When ZrSi (space group #63) (Si-rich by 0.2 at.%) is calculated with PBEsol + dilute-defect thermodynamics (remark: the same calculation in r2SCAN missed its lab check on diffusion in compounds; a lower path may exist), the c-axis effective activation energy for diffusion mediated by Zr vacancies at 300 °C, E_f + Em is 4.33 eV, the effective activation energy for diffusion along c via the Si antisite-vacancy pair at 300 °C (formation + migration) is 3.48 eV and the Q_eff (Zr interstitial, ∥ c, 300 °C), formation plus migration is 10.62 eV.
We ran RPBE + dilute-defect thermodynamics on ZrSi2 (space group Cmcm) (0.2 at.% excess Si) (remark: the same calculation in r2SCAN missed its lab check on diffusion in compounds; a lower path may exist) and found that its c-axis effective activation energy for diffusion mediated by Zr vacancies at 300 °C, E_f + Em is 4.92 eV, its total effective activation energy along c for diffusion by vacancy pairs (divacancies) at 300 °C, formation plus migration is 3.82 eV and its Q_eff (Zr interstitial, ∥ c, 300 °C), formation plus migration is 7.35 eV.
We ran PBEsol + dilute-defect thermodynamics on Zr4Al3 (space group P6/mmm) (0.2 at.% excess Al) (remark: the same calculation in r2SCAN missed its lab check on diffusion in compounds) and found that its c-axis effective activation energy for diffusion mediated by Zr vacancies at 300 °C, E_f + Em is 1.90 eV.